rev-vdW-DF2 run on elementary step *RuCl₂(CO)₃ + *Al → *RuCl(CO)₃ + *AlCl on the Al–Ru-terminated (110) surface of RuAl finished: Ru-Cl distance in the transition state (breaking bond) = 2.67 Å, Cl-Al distance in the transition state (forming bond) = 2.85 Å, magnitude of the transition state's imaginary frequency (rigid slab) = 80 cm-1, net Bader charge on the adsorbate in the transition state = -1.26 e, zero-point correction to the forward barrier = -0.01 eV